First-principles data

Formula & System & Theory & Remark & Estimated outward kinetic energy of the ejected HfBr3O after a recoil of 12.2 eV [eV] \\
\hline
m-HfO2(-111) (bare, then O exchanged for 2 Br, 5.3/nm²) & recoil ejection of HfBr2 from the surface, outward normal recoil of the whole HfBr2 group, 3 Hf-Br and 1 Hf-O bonds to the surface, Hf 2.07 Å below the highest atom, 1.31 nm² cell at 0 K & r²SCAN molecular dynamics & not checked against measurements; it probably comes clear as an ion, and the cost of making it neutral is counted; may be off, as the trajectory didn't conserve energy well & 0.15 \\